{"compound": "substitutional N at the S site in a freestanding 2H-MoS2 monolayer under a tensile biaxial strain of 2%", "method": "dielectric-dependent range-separated hybrid r2SCAN", "stable defect charge q (EF = midgap) [e]": 0.00, "most positive stable charge state [e]": 1, "smallest stable q (signed) [e]": -1}
{"compound": "Fe interstitial inside the layer of free-standing monolayer 2H-WSe2", "method": "rev-vdW-DF2", "stable defect charge q (EF = midgap) [e]": 0.00}